La2Sc2O5 (Imma), (011) surface, ending in half a plane of ScO2 over La | DFT (r2SCAN) | E_vac − E_F 2.72 eV
1T-ZrS2 (P-3m1), interstitial H, in the growth that favours it most | r2SCAN+rVV10 with HSE06 band edges (remark: further charges may be stable) | formation energy with the Fermi level at midgap 0.76 eV
La2O3 (P-3m1), In migration by the interstitial mechanism, hexagonal, charge +1 | hybrid DFT (HSE06) | migration energy in the (0 0 1) plane 0.62 eV
monoclinic zirconia, point defect W_i | r2SCAN with HSE06 band edges (remark: further charges may be stable) | number of unpaired electrons (q = +6) 0.00 | number of unpaired electrons (q = +5) 1 | number of unpaired electrons (q = +4) 0.00 | number of unpaired electrons (q = +3) 1 | number of unpaired electrons (q = +2) 0.00 | number of unpaired electrons (q = +1) 1
monoclinic P2Se3TeY6(11-2) surface (C2/m), P2Se3TeY6 termination above P2Se3TeY6 | DFT (r2SCAN) | surface energy γ 0.64 J m-2
half-Heusler HfCoSb (F-43m), interstitial H, in the growth that favours it most | r2SCAN with HSE06 band edges | defect formation energy at the valence band maximum (q = +1) 0.60 eV | defect formation energy at the valence band maximum (q = -1) 2.99 eV
4H-silicon carbide, B_Si-B_C associate | hybrid DFT (HSE06) | acceptor ionization energy (0/-1) 1.42 eV | (0/-1) acceptor level below the conduction band 1.72 eV | (-1/-2) double acceptor level above the valence band 1.75 eV | (-1/-2) double acceptor level below the conduction band 1.39 eV
2H-tungsten disulfide (P6_3/mmc), point defect Ti_W | hybrid DFT (HSE06) | acceptor ionization energy (0/-1) 0.30 eV | (0/-1) acceptor level below the conduction band 1.29 eV | (-1/-2) double acceptor level above the valence band 0.90 eV | (-1/-2) double acceptor level below the conduction band 0.68 eV
aluminum arsenide, Br diffusing interstitially, q=+1 | RPA+ on r2SCAN's orbitals (remark: not checked against measurements) | migration barrier in all three dimensions 1.22 eV
monoclinic Mg2O8Te3(201) surface (C2/c), Te (out of MgTe) termination above O, O, O, O, Mg (out of MgTe), Te, MgTe, O, O, O, O, O, O, O, O, MgTe and Te | DFT (r2SCAN) | surface energy γ 0.49 J m-2
α-cuprous aluminum tetrachloride, point defect O_Cl | r2SCAN with HSE06 band edges | number of unpaired electrons (q = +1) 0.00 | number of unpaired electrons (q = 0) 1 | number of unpaired electrons (q = -1) 0.00
rhombohedral O2RbTm (R-3m), point defect N_O | r2SCAN with HSE06 band edges (remark: 4f levels left out) | (+3/+2) triple donor level above the valence band 0.11 eV | (+3/+2) triple donor level below the conduction band 5.05 eV | (+2/+1) double donor level above the valence band 0.56 eV | (+2/+1) double donor level below the conduction band 4.60 eV | (+1/0) donor level above the valence band 1.38 eV | donor ionization energy (+1/0) 3.78 eV
HfSiSeS (25% S) (P4/nmm), disordered solid solution | r2SCAN+rVV10 | cell volume per atom 17.6 A^3/atom
Y6W0.25Te0.75O12 (R-3), random alloy | DFT (r2SCAN) | formation enthalpy -3.46 eV atom⁻¹
orthorhombic BaBi2Se4(001) surface (Cmcm), BaSe termination above Se, from the bulk band edges | hybrid DFT (HSE06) | electron affinity χ 3.74 eV
YCuSe2 (C2/m), Ni on Cu's site | r2SCAN with HSE06 band edges | (+1/0) donor level above the valence band 0.50 eV | donor ionization energy (+1/0) 1.47 eV | acceptor ionization energy (0/-1) 1.14 eV | (0/-1) acceptor level below the conduction band 0.83 eV